First-principles data

When the reaction Ca-O + NH3 → Ca-NH2 + H-O of one molecule with one Ca-O bond in CaMgSi2O6 (amorphous) (bond length 2.41 Å (representative site), attacked Ca bonded to 7 O, leaving O bonded to 1 Si and 3 Ca, angles to the bond 98°, 101° and 161°, prior to molecule arrival) is calculated with r2SCAN+rVV10 (remark: a learned potential made the glass), the Bader charge on the attacked Ca atom is 1.62 e and the net Bader charge on the departing O is -1.60 e.